DFT results

* Cd<sub>4</sub>MgZnSe<sub>2</sub>Te<sub>4</sub> (No. 156): AM05 (remark: doubtful: it includes the strain energy of another functional's geometry) mixing enthalpy with respect to P3m1 Cd<sub>2</sub>ZnSeTe<sub>2</sub> and P3m1 Cd<sub>2</sub>MgSeTe<sub>2</sub> -20.41 meV atom⁻¹